Formula	Symmetry	Case	Method	Cell volume per atom [Å3/atom]
Ni-Ag-In compound NiAgIn$_{4}$	I422	+1% biaxial strain in the (001) plane	SevenNet-0 (machine-learned potential)	21.3
SnC (tin carbide)	R3m	-	optB88-vdW	18.4
Ga2AlP3	P63mc	-	GGA-PBEsol	20.2
ordered CdS$_{0.5}$Se$_{0.5}$	P3m1	+0.8% biaxial strain in the (10-10) plane	Stillinger-Weber (force field)	26.5